Calculated properties

GeTe (germanium(II) telluride) (space group R3m, rhombohedral), polar rhombohedral structure, in biaxial tension in (10-10), equal strains in the plane, free along its normal by r2SCAN meta-GGA => through-thickness strain at 0.8% equibiaxial strain -0.5 %, through-thickness strain at 2% equibiaxial strain -1.2 %, through-thickness strain at 4% equibiaxial strain -2.3 %
reaction Ir(CH2CHCHCH2)(Cp)* → Ir(CH2CHCCH2)(Cp)* + H* on Ir(211) precovered with 7.7 O per nm², 1.82 nm² cell by rev-vdW-DF2 (remark: this method missed its lab check on clean surfaces' barriers; the barrier may be too high, as the path starts above the reactants' lowest state) => E_a from the adsorbed reactant 1.38 eV, E_TS − E(gas-phase reactant) -0.95 eV
wurtzite AlN (space group P63mc), Co on Al's site, charge -1, spin 3/2, about C3v symmetry, nucleus: N with 3 Al at 1.84 Å and 1 Co at 2.03 Å, 2.03 Å from the atom with the most spin by r2SCAN on HSE06 geometries (remark: in a test radical the isotropic part was over 25% off the all-electron value) => isotropic hyperfine parameter A_iso of ¹⁴N 4.71 MHz, ¹⁴N dipolar HFCC A_dip (A∥ = A_iso + 2A_dip) 0.95 MHz
Ti diffusion along the Σ11 (113)[1-10] symmetric tilt grain boundary in bcc Mo by r2SCAN meta-GGA (remark: this method missed its lab check) => Q = E_f + E_m along [1-10] (E_f = 0 if no defect must form) 2.68 eV, Q = E_f + E_m along [33-2] (E_f = 0 if no defect must form) 2.93 eV, activation energy in the easiest direction minus the bulk value -1.88 eV, activation energy in the easiest direction minus the bulk value, plus the segregation energy -2.16 eV
the aqueous cleavage of the Si-O bond of SiF3-OH by H3PO4, 3 further explicit waters, etchant at 1 mol/L, associative path by LC-ωPBE-D3(BJ)/SMD//B3LYP-D4 (remark: this method missed its lab check; rough, as its top isn't a saddle) => overall free-energy barrier ΔG‡ (25 °C, largest climb from the reactants or any earlier minimum) 45.9 kJ/mol, per-bond log10 TST rate (rate in s⁻¹) for 1 M etchant at T = 25 °C 4.8
gaseous MoF(OH), name: fluoro(hydroxo)molybdenum by binary-encounter-Bethe (BEB) theory on G0W0 levels//ωB97X-D3(BJ) (remark: not checked against measurements) => total ionisation cross section σ_ion for 70 eV electrons 8.85 Å², total ionisation cross section σ_ion for 100 eV electrons 8.90 Å², total ionisation cross section σ_ion for 200 eV electrons 7.50 Å², total ionisation cross section σ_ion for 500 eV electrons 4.65 Å², total ionisation cross section σ_ion for 1000 eV electrons 2.88 Å²
bare a-Al2O3, ligand transfer O* + TiF4 → O-TiF3* + F*, which hands F to a top Al atom (originally bonded to 3 O), 1.11 nm² cell by r2SCAN+rVV10 (remark: not checked against measurements; one patch of a glass that a learned potential made) => reactant adsorption energy before reaction (negative means binding) -2.79 eV
the reaction Al(CH3CH(CH2)CH3)3Cl* + TiCpCl2* → Al(CH3CH(CH2)CH3)2Cl* + Ti(CH3CH(CH2)CH3)CpCl2* on Al-terminated Al3Ti(110) by harmonic transition-state theory on r2SCAN+rVV10//rev-vdW-DF2 (remark: the same calculation in rev-vdW-DF2 missed its lab check on barriers; an adsorbate's ring lies on the surface, and has nearly left its metal; may include the slab's own magnetism; further bonds break past the saddle) => log10 k_b (s⁻¹ per site, unit coverages) at 300 °C -0.3
elementary step CH3CH2I* → C2H5* + I* over Ru(0001) in the presence of 1.3 adsorbed PhEt molecules per nm², 1.59 nm² cell, PhEt: ethylbenzene by r2SCAN+rVV10//rev-vdW-DF2 (remark: not checked against measurements) => ΔE_r (each adsorbed species calculated separately) -1.69 eV
wurtzite ZnO (space group P63mc), Se on O's site, net spin 0 μB at charge +2 and 1 μB at charge +1 by DD-r2SCAN (remark: from an extrapolated curve; such values missed their lab check) => ΔE_rel at q = +2, initial geometry q = +1 1.43 eV, ΔE_rel at q = +1, initial geometry q = +2 2.60 eV
W2C (tungsten hemicarbide) (space group P-31m, trigonal), Cd diffusing by the vacancy mechanism, on W's site, paired with a vacancy of W by optB86b-vdW on r2SCAN geometries (remark: not checked against measurements; activation energies built on it missed their lab check) => E_m in the (001) plane 3.37 eV, upper bound on the migration barrier for three-dimensional diffusion 3.56 eV, peak energy of the highest impurity–vacancy exchange step, measured from the most strongly bound impurity–vacancy pair 3.37 eV
amorphous Ga-Zn-O with Ga:Zn = 1:5, O atom (neighbours Zn at 1.78 Å (which has 3 O), Zn at 1.91 Å (4 O), Zn at 1.91 Å (4 O); 3.05 Å from the defect) at an O vacancy holding one H (charge +1; as H on metal; the missing O was bonded to 1 Ga and 2 Zn; nearest metals Ga at 1.8 Å, Zn at 1.9 Å, Zn at 2.4 Å, Zn at 3.3 Å and Zn at 3.6 Å) by HSE06 ΔSCF on r2SCAN geometries (remark: not checked against measurements; a learned potential made the glass; without the cell's charged background, about 0.2 eV higher per unit of positive charge) => ΔBE(O 1s) relative to the O mean in the defect-free film -0.28 eV
SiO2(101) (α-cristobalite, 4.9 single silanols/nm²), reaction O-SiCl3* + OH → O-SiCl2(OH)* + Cl (ligand's substitution by a radical; following O-H* + SiCl4 → O-SiCl3* + HCl; the grafted Si is bonded to one O of the surface), 1.63 nm² cell by transition-state theory on r2SCAN+rVV10 (remark: not checked against measurements; a barrierless path may exist; a lower path may exist) => log10 of the gas-surface reaction rate per available site (s⁻¹) at a reactant partial pressure of 1 Torr and 100 °C 3.5, log10 of the gas-surface reaction rate per available site (s⁻¹) at a reactant partial pressure of 1 Torr and 200 °C 3.4, log10 of the gas-surface reaction rate per available site (s⁻¹) at a reactant partial pressure of 1 Torr and 300 °C 3.3, log10 of the gas-surface reaction rate per available site (s⁻¹) at a reactant partial pressure of 1 Torr and 400 °C 3.3, log10 of the first-order rate constant in s⁻¹ for barrier crossing from the adsorbed state at 100 °C 10.2
monoclinic hafnium dioxide (space group P21/c, monoclinic), Ba_Hf-F_i complex, charge -1, on the O site with 3 Hf at 2.04 to 2.14 Å by r2SCAN meta-GGA (remark: such values missed their lab check) => defect-induced change in the 1s binding energy of one oxygen atom 1.6 Å from the center of the defect (initial-state model, relative to the perfect crystal) 1.78 eV, mean O 1s BE shift vs. defect-free bulk in the initial-state approximation (2 atoms 2.8 Å from the defect centre, lower-valued of 2 groups at this distance) -0.58 eV, O 1s BE shift vs. defect-free bulk in the initial-state approximation (single atom 2.8 Å from the defect centre, higher-valued of 2 environments at this distance) 2.61 eV, defect-induced change in the 1s binding energy of one oxygen atom 2.9 Å from the center of the defect (initial-state model, relative to the perfect crystal) -0.64 eV, defect-induced change in the 1s binding energy of one oxygen atom 3.1 Å from the center of the defect (initial-state model, relative to the perfect crystal) -0.93 eV, defect-induced change in the 1s binding energy of one oxygen atom 3.2 Å from the center of the defect (initial-state model, relative to the perfect crystal) -0.17 eV
clean tantalum (110) surface, ordered monolayer of the thiol C6HF5S (R-SH → RS* + ½ H2, R = pentafluorophenyl), 3.26 molecules per nm², 2 per cell by BEEF-vdW on rev-vdW-DF2 geometries (remark: not checked against measurements; a ring has leant over, and binds through its carbons) => average reaction energy per adsorbate (uncoated surface and gas as reference, negative = favourable) -2.62 eV
amorphous phase of In-Ga-Zn-O with 1:4:1 cation stoichiometry, O atom (of a hydroxyl; neighbours Ga at 1.85 Å (which has 4 O), In at 2.11 Å (5 O); H at 1.020 Å; 1.02 Å from the defect) at interstitial H (charge +1; as a hydroxyl; nearest metals In at 2.4 Å, Ga at 2.5 Å, Ga at 2.6 Å, Ga at 2.8 Å and Ga at 3.0 Å), 1 eV broadening, energy scale calibrated to ZnO's measured peak by r2SCAN with half a core hole (remark: such values missed their lab check; a learned potential made the glass) => oxygen K-edge XAS onset (0.25 Mb cross-section threshold) 533.55 eV, intensity-weighted mean energy of the O K-edge absorption (528–548 eV) 540.53 eV, 1st peak energy in O K-XANES (of 3 peaks) 536.4 eV, E_peak (O K-edge XAS, 2nd of 3 peaks) 540.6 eV, O K-edge XANES peak position (peak 3 of 3) 543.1 eV
wurtzite gallium mononitride (space group P63mc, hexagonal), As_N-F_N complex, net spin 1 μB at charge +1 and 0 μB at charge 0 by DD-r2SCAN + one-dimensional multiphonon theory with HSE06 coupling (remark: one charge is never the lowest (negative U); near or past the s-wave limit, so it only shows fast capture; such values missed their lab check badly, and real capture can be far faster) => σ_n (direct multiphonon, 300 K, q = +1) 4.1e-13 cm²
amorphous phase of In-Ga-Zn-O with 1:1:2 cation stoichiometry, O atom (bonded to 1 Ga and 3 Zn; 2.60 Å from the defect) at an O vacancy holding one H (charge -1; as H on metal; the missing O was bonded to 2 Ga and 1 Zn; nearest metals Ga at 1.5 Å, Ga at 1.7 Å, Zn at 2.1 Å, Zn at 3.2 Å and Zn at 3.4 Å) by r2SCAN meta-GGA (remark: not checked against measurements; a learned potential made the glass; metals trap two of the electrons, and in HSE06 such forms are almost never as stable as charge +1; without the cell's charged background, about 0.2 eV higher per unit of positive charge; with the core hole its sign may differ) => initial-state contribution to the O 1s binding energy shift from the average over O atoms in the defect-free film 0.36 eV, initial-state O 1s core-level binding energy shift relative to the same atom in the defect-free structure -0.33 eV
gaseous InCl2(iPr-amd), name: dichloro(N,N'-diisopropylacetamidinato)indium by binary-encounter-Bethe (BEB) theory on Hartree-Fock orbitals with an ωB97M-V threshold (remark: not checked against measurements) => electron collisional ionisation rate coefficient in a Maxwellian plasma with kT_e = 2 eV 6.3e-16 m³/s, electron collisional ionisation rate coefficient in a Maxwellian plasma with kT_e = 3 eV 5.3e-15 m³/s, electron collisional ionisation rate coefficient in a Maxwellian plasma with kT_e = 5 eV 3.7e-14 m³/s, electron collisional ionisation rate coefficient in a Maxwellian plasma with kT_e = 10 eV 2.1e-13 m³/s
unsaturated bond on a Si atom bonded to three other Si atoms, close to the interface of HfSiO4 on Si(001), 0.6 Å into the Si from interface 1, the upper (001) face of Si against HfSiO4, total charge 0, reaction: Si-H + H′2 → Si-H′ + HH′ by HISS + transition-state theory with a kT/h prefactor (remark: one path at one site in one model; the same calculation in HSE06 missed its lab check) => log10 of the ZPE-corrected forward rate constant in s⁻¹ at 125 °C -10.2, log10 of the ZPE-corrected forward rate constant in s⁻¹ at 400 °C -0.5, common logarithm of the zero-point-corrected back-reaction rate in s⁻¹ at 125 °C -10.1, common logarithm of the zero-point-corrected back-reaction rate in s⁻¹ at 400 °C -0.5
Sc- and W-codoped o-ZrO2 (Pca2₁), Sc at 6.25% and W at 3.12% of the cation sublattice, stress-free, one quasi-random Zr29Sc2WO64 cell, uniform polarization reversal with the polar and spacer layers swapping roles by r2SCAN meta-GGA (remark: the same calculation in r2SCAN+rVV10 missed its lab check; another path to the same state is lower; real films switch at far lower fields) => intrinsic coercive field for forward switching, from the steepest slope of the energy path 10.8 MV/cm, theoretical intrinsic coercivity from the steepest slope of the polarization-reversal path, backward 9.8 MV/cm
cubic yttrium(III) oxide, V_O-V_Y complex, charge 0, spin 1/2, on the Y site with 6 O at a mean 2.28 Å, about C1 symmetry, nucleus: Y with 6 O at 2.12 to 2.39 Å, 2.39 Å from the atom with the most spin by HSE06 hybrid DFT (remark: this charge is never the stable one; the isotropic part lacks core polarization) => ⁸⁹Y principal hyperfine coupling constant (smallest in magnitude) 4.85 MHz, ⁸⁹Y HFC principal value (middle in magnitude) 5.07 MHz, largest-magnitude principal value of the ⁸⁹Y hyperfine tensor 5.73 MHz
amorphous In-Ga-O with In:Ga = 1:2, O atom (bonded to 2 In and 1 Ga; 3.75 Å from the defect) at an O vacancy holding one H (charge +1; as H on metal; the missing O was bonded to 2 Ga; nearest metals Ga at 1.8 Å, Ga at 2.0 Å, Ga at 2.7 Å, In at 3.3 Å and In at 3.6 Å) by LAK on r2SCAN geometries (remark: such values missed their lab check; a learned potential made the glass) => electric quadrupole coupling constant C_Q of the O-17 nucleus 4.97 MHz
reaction Mo(CO)6(g) + 6 SiH2I2(g) → MoSi2(s) + 4 SiHI3(g) + 6 CO(g) + 4 H2(g) by ωB97M(2) with measured sublimation enthalpies and rev-vdW-DF2's formation energy of the solid (remark: the same calculation in ωB97M-V missed its lab check) => change in enthalpy on reaction, ΔH, at 298 K 1.24 eV